PBEsol ΔSCF on r2SCAN+rVV10 geometries gives a C atom (in C8H13HfO; bonded to 3 H and O) of the adsorbed product of the step O-H* + Hf(MeCp)2Me(OMe) → O-Hf(MeCp)Me(OMe)* + MeCpH on SiO2(101) (α-cristobalite, single SiOH: 4.9 nm⁻²) (coverage 0.61 × 10¹⁴ cm⁻²) (remark: not checked against measurements; the product may have lower forms) a core-level C 1s binding-energy shift (relative to C bonded to 3 H and O in gaseous Hf(MeCp)2Me(OMe)) of 0.13 eV.